Calculations on a (010)-oriented AlCuAg2 surface (space group No. 8) (slab thickness = 8.9 Å) with PBEsol yield a calculated bandgap energy of 0.00 eV.
Calculations on Sb(Nb) in Nb2TaN3 (space group No. 187) (on 1 of 8 sublattice sites) with PBE (remark: doubtful: the average over energy may be far from the value at the Fermi level itself, and can even change the other way) yield a mean density of states in a window of roughly ±0.4 eV centred on EF of 0.150 states/eV per atom.